DFT results

compound; space group; system; functional; result
SrSbAsO6; P312; -; DFT-r2SCAN; "unit-cell parameter a 5.089 Å; lattice parameter c 5.419 Å"
Sc2Ni3Ge2; Cm, No. 8; -; DFT-r2SCAN; "unit-cell parameter a 7.225 Å; lattice parameter b 4.148 Å; lattice parameter c 7.313 Å; mass density 6.606 g/cm3; mean NN distance 2.503 Å; average distance from Ge to its 7 nearest neighbors 2.605 Å"
K2PbO3; Cmc21; N substituting for O (next to 2 Pb), 1 in 18; DFT-HSE06; "unit-cell parameter a 10.72 Å; lattice parameter b 7.029 Å; lattice parameter c 6.006 Å; average bond length at the dopant site (2 nearest neighbors) 2.242 Å; atomic volume change ΔΩ/Ω0 0.868 %"
La2PtSe; R-3m, No. 166; sulfur atom occupying a selenium lattice site, site fraction 1/7; DFT-r2SCAN; "unit-cell parameter a 4.208 Å; lattice parameter c 22.27 Å; average bond length at the dopant site (6 nearest neighbors) 3.103 Å; atomic volume change ΔΩ/Ω0 -0.684 %"